In6Al3GaP10 [Pm]; DFT (PBEsol); D_calc: 4.096 g/cm³; mean nearest-neighbor separation: 2.430 angstrom; unit-cell parameter a: 6.986 angstrom; lattice constant b: 4.045 angstrom; length of lattice vector c: 16.65 angstrom; cell angle beta (conventional cell): 97.96 deg
Na2CdSiSeS3 [Cm]; hybrid DFT (HSE06); D_calc: 3.432 g/cm³; mean nearest-neighbor separation: 2.413 angstrom; unit-cell parameter a: 6.526 angstrom; lattice constant b: 10.31 angstrom; length of lattice vector c: 6.030 angstrom; cell angle beta (conventional cell): 120.3 deg
PdSrO₃ [Cmcm]; DFT (r2SCAN); D_calc: 6.525 g/cm³; mean nearest-neighbor separation: 2.119 angstrom; unit-cell parameter a: 3.172 angstrom; lattice constant b: 10.22 angstrom; length of lattice vector c: 7.600 angstrom; mean separation ⟨d⟩ between strontium and its 8 closest neighbors: 2.548 angstrom
Ti₅SiCN₃ [Imm2]; DFT (PBEsol); D_calc: 5.000 g/cm³; mean nearest-neighbor separation: 2.099 angstrom; unit-cell parameter a: 3.009 angstrom; lattice constant b: 4.484 angstrom; length of lattice vector c: 15.83 angstrom; mean separation ⟨d⟩ between carbon and its 6 closest neighbors: 2.196 angstrom
Ag₃KCl₅F [Amm2]; DFT (r2SCAN); D_calc: 3.834 g/cm³; mean nearest-neighbor separation: 2.433 angstrom; unit-cell parameter a: 4.055 angstrom; lattice constant b: 8.871 angstrom; length of lattice vector c: 13.46 angstrom; mean separation ⟨d⟩ between chlorine and its 2 closest neighbors: 2.544 angstrom
InAgTeSe [Pc]; hybrid DFT (HSE06); D_calc: 5.715 g/cm³; mean nearest-neighbor separation: 2.677 angstrom; unit-cell parameter a: 7.296 angstrom; lattice constant b: 7.633 angstrom; length of lattice vector c: 11.51 angstrom; cell angle beta (conventional cell): 128.9 deg
CuSnO3 [Pmma]; r2SCAN+D3(BJ); D_calc: 6.619 g/cm³; mean nearest-neighbor separation: 2.014 angstrom; unit-cell parameter a: 6.567 angstrom; lattice constant b: 3.542 angstrom; length of lattice vector c: 4.967 angstrom; mean separation ⟨d⟩ between tin and its 4 closest neighbors: 2.062 angstrom
GeBiSbSe₄ [Pm]; r2SCAN+rVV10; D_calc: 6.399 g/cm³; mean nearest-neighbor separation: 2.776 angstrom; unit-cell parameter a: 6.985 angstrom; lattice constant b: 4.030 angstrom; length of lattice vector c: 13.47 angstrom; cell angle beta (conventional cell): 99.97 deg